Calculated properties

| Crystal | Space group | System | Theory | Remark | Result |
|---|---|---|---|---|---|
| AsPtY | P6₃/mmc | - | r2SCAN+rVV10 | - | DOS near EF (about ±0.4 eV) 0.236 states/eV per atom |
| SrMg2PtSi | I4mm | Au substituting for Pt, 1 in 5 | rMS-RPBEl | - | DOS near EF (about ±0.4 eV) 0.397 states/eV per atom |
| Co₉Ir | P6̄m2 | Pd-for-Co substitution (Pd_{Co}) (site 1 of 5), with 11.1% palladium | DFT (LDA) | - | DOS near EF (about ±0.4 eV) 1.144 states/eV per atom; spin polarization near the Fermi level -25.66 %; cell spin magnetic moment 12.76 Bohr magnetons; largest local spin magnetic moment μ_spin 1.714 Bohr magnetons |
| Mg3Ir3ZnGa2 | P-62m | Ag substituting for Ir, 1 in 9 | DFT-r2SCAN | - | DOS near EF (about ±0.4 eV) 0.286 states/eV per atom |
| Mo₂Se₈TaW | Cm | Nb-for-Mo substitution (Nb_{Mo}) (site 1 of 2), 1 out of 4 | TM | doubtful: the cells may differ in a second way, such as a distortion that only some of them made, so their differences needn't come from the stated change | DOS near EF (about ±0.4 eV) 0.445 states/eV per atom |
| CuTi₃ | Pm3̄m | Ta-for-Ti substitution (Ta_{Ti}), 1 out of 24 | DFT-PBEsol | - | DOS near EF (about ±0.4 eV) 1.424 states/eV per atom |
| AuLa₂Rh₃Sb₄ | C222 | Ca-for-La substitution (Ca_{La}), 1 out of 6 | DFT-r2SCAN | - | DOS near EF (about ±0.4 eV) 0.476 states/eV per atom |
| Ba₂Nb₅O₉ | P4/mmm | - | vdW-DF-C09 | - | DOS near EF (about ±0.4 eV) 0.200 states/eV per atom |
| BaPd₆Sb₄ | P6̄m2 | As-for-Sb substitution (As_{Sb}) (9-fold site), 1 out of 12 | DFT-HSE06 | - | DOS near EF (about ±0.4 eV) 0.366 states/eV per atom |
| AlCY | Cmcm | - | DFT (LDA) | - | DOS near EF (about ±0.4 eV) 0.153 states/eV per atom |
| Fe₂NbPd₉ | P4/mmm | neutral interstitial B atom (Bᵢ), supercell of 48 atoms | DFT-PBEsol | not the ground state | DOS near EF (about ±0.4 eV) 0.820 states/eV per atom; spin polarization near the Fermi level -47.04 %; cell spin magnetic moment 34.17 Bohr magnetons; largest local spin magnetic moment μ_spin 3.410 Bohr magnetons |
| PScTi | P4/nmm | - | DFT-r2SCAN | - | DOS near EF (about ±0.4 eV) 0.749 states/eV per atom |
| ordered Zr₀.₂₅Ti₀.₇₅N | Pmmm | Bi-for-Ti substitution (Bi_{Ti}) (site 1 of 2), 1 out of 12 | DFT (LDA) | - | DOS near EF (about ±0.4 eV) 0.372 states/eV per atom |
| AuNi₄Sc | F4̄3m | neutral vacancy on the Ni sublattice (V_{Ni}), supercell of 24 atoms | DFT-PBEsol | - | DOS near EF (about ±0.4 eV) 1.121 states/eV per atom; spin polarization near the Fermi level -16.21 %; cell spin magnetic moment 2.604 Bohr magnetons; largest local spin magnetic moment μ_spin 0.251 Bohr magnetons |
| Ca₂Ir₄MnP₃ | P4̄m2 | Cu-for-Ir substitution (Cu_{Ir}) (site 2 of 3), with 25% copper | DFT-PBEsol | not the ground state | DOS near EF (about ±0.4 eV) 0.502 states/eV per atom; spin polarization near the Fermi level 3.54 %; cell spin magnetic moment 1.104 Bohr magnetons; largest local spin magnetic moment μ_spin 1.381 Bohr magnetons |
| InGa5N5Sb | P3m1 | neutral Ga vacancy (site 5 of 5), 36-atom cell | r2SCAN+SOC | - | DOS near EF (about ±0.4 eV) 0.150 states/eV per atom |
| CaLa₃Se₄ | Pm3̄m | - | DFT (LDA) | - | DOS near EF (about ±0.4 eV) 0.445 states/eV per atom |
| ordered Ta₀.₅Nb₁.₅C | Pmn2₁ | - | DFT-r2SCAN | - | DOS near EF (about ±0.4 eV) 0.310 states/eV per atom |
| HfN₄TaTi₂ | Pmm2 | neutral vacancy on the Hf sublattice (V_{Hf}), supercell of 32 atoms | WC | - | DOS near EF (about ±0.4 eV) 0.329 states/eV per atom |
| Ca2RhPdN | P4/mmm | C substituting for N, 1 in 6 | DFT-HSE06 | - | DOS near EF (about ±0.4 eV) 0.327 states/eV per atom |
| FePd₃ | I4/mmm | neutral vacancy on the Pd sublattice (V_{Pd}) (site 3 of 3), supercell of 32 atoms | DFT-HSE06 | - | DOS near EF (about ±0.4 eV) 0.387 states/eV per atom; spin polarization near the Fermi level -45.42 %; cell spin magnetic moment 35.4 Bohr magnetons; largest local spin magnetic moment μ_spin 3.834 Bohr magnetons |
| BiMg₆Sn₅ | C2/m | neutral native Sn interstitial (Snᵢ), supercell of 24 atoms | DFT-r2SCAN | - | DOS near EF (about ±0.4 eV) 0.369 states/eV per atom |
| Cu₂Ga₂NiPdZr₂ | P4̄m2 | neutral vacancy on the Cu sublattice (V_{Cu}) (8-fold site), supercell of 32 atoms | DFT-PBEsol | - | DOS near EF (about ±0.4 eV) 0.466 states/eV per atom |
| Pd3PtSn8 | Pm-3m | - | DFT (LDA) | doubtful | DOS near EF (about ±0.4 eV) 0.411 states/eV per atom |
| Au₂In₂Sn | P3̄m1 | Cu-for-Au substitution (Cu_{Au}), 1 out of 12 | r2SCAN+SOC | - | DOS near EF (about ±0.4 eV) 0.405 states/eV per atom |
| Ir₃Ru₃W₂ | P6̄m2 | Ta-for-W substitution (Ta_{W}) (site 1 of 2), 1 out of 6 | AM05 | - | DOS near EF (about ±0.4 eV) 0.670 states/eV per atom |
| SnGe4 | Cm | In substituting for Sn (site 1 of 2), 1 in 6 | WC | - | DOS near EF (about ±0.4 eV) 0.138 states/eV per atom |
| AgAuPd₁₀ | P4/mmm | - | r2SCAN+SOC | - | DOS near EF (about ±0.4 eV) 1.347 states/eV per atom |
| CrMo₂N₄W | P3m1 | Ti-for-Cr substitution (Ti_{Cr}) (site 2 of 2), with 25% titanium | DFT (LDA) | - | DOS near EF (about ±0.4 eV) 0.487 states/eV per atom |
| MoNiP₂Sr | I4̄m2 | neutral vacancy on the Sr sublattice (V_{Sr}), supercell of 25 atoms | DFT-PBEsol | - | DOS near EF (about ±0.4 eV) 0.531 states/eV per atom |
| Mg₄PdZn₂ | R3̄m | Pb-for-Mg substitution (Pb_{Mg}) (7-fold site), 1 out of 16 | MS-B86bl | - | DOS near EF (about ±0.4 eV) 0.327 states/eV per atom |
| Au₅CoInSn | Pm | - | DFT-PBEsol | - | DOS near EF (about ±0.4 eV) 0.606 states/eV per atom; spin polarization near the Fermi level -41.93 %; largest local spin magnetic moment μ_spin 1.417 Bohr magnetons |